With band alignment (HSE06, as a correction to r2SCAN+rVV10), we obtain for the LiAgInF$_5$(011) surface in C2/c (remark: a learned potential puts a cut that couldn't be used 0.12 J/m² lower) a height of the HSE06 conduction band edge above the water reduction level at pH 7 of -0.11 eV, a HSE06 driving force for water oxidation at pH 7 of 2.91 eV and a HSE06 limiting driving force for water splitting at pH 7 on the most stable surface of -0.11 eV. Calculations on the AgSi$_2$P$_3$(010) surface in Cc (against: water) with band alignment (HSE06, as a correction to r2SCAN+rVV10) yield a height of the HSE06 conduction band edge above the water reduction level at pH 7 of -0.29 eV, a HSE06 driving force for water oxidation at pH 7 of -0.07 eV and a HSE06 minimum band-edge margin for overall water splitting at neutral pH of -0.29 eV. With band alignment (HSE06, as a correction to r2SCAN+rVV10), we obtain for the Mo$_2$SeS$_3$(0001) surface in P3m1 (remark: edges about 0.4 eV higher on a face of like energy) a height of the HSE06 conduction band edge above the water reduction level at pH 7 of -0.38 eV, a HSE06 driving force for water oxidation at pH 7 of 0.29 eV and a HSE06 limiting driving force for water splitting at pH 7 on the most stable surface of -0.38 eV. Calculations on the (11-1) surface of HgCdO2 in C2/m with band alignment (HSE06, as a correction to r2SCAN+rVV10) yield a height of the HSE06 conduction band edge above the water reduction level at pH 7 of 0.04 eV, a HSE06 driving force for water oxidation at pH 7 of 0.70 eV and a HSE06 limiting driving force for water splitting at pH 7 on the most stable surface of 0.04 eV.